First-principles data

With PBEsol, we obtain for SnHfSr<sub>2</sub>O<sub>6</sub> (P4/mmm, #123) a lattice constant a of 4.089 Å, a lattice constant c of 8.121 Å, a density of 6.950 g/cm³, a mean distance to the nearest neighbour of 2.202 Å, a shortest distance from Sr to its first shell of neighbours of 2.867 Å and a longest distance from Sr to its first shell of neighbours of 2.895 Å. Calculations on Zr<sub>2</sub>SrBaO<sub>6</sub> (Imm2, #44) ((010) biaxial strain, ε = -3%) with PBEsol yield a lattice constant a of 5.684 Å, a lattice constant b of 8.402 Å, a lattice constant c of 5.698 Å, a density of 6.143 g/cm³, a mean distance to the nearest neighbour of 2.151 Å and a shortest distance from Ba to its first shell of neighbours of 2.589 Å.